DFT results

[DFT (r2SCAN)] scrutinyite (PbO₂), cobalt-on-lead substitution, 1 out of 8 (remark: doubtful): substitution energy = 1.25 eV